AlIn3Se4 in P1 by PBEsol (remark: doubtful: it includes the strain energy of another functional's geometry) => energy of mixing from InSe and AlSe in the C2/m structure -1.512 meV/atom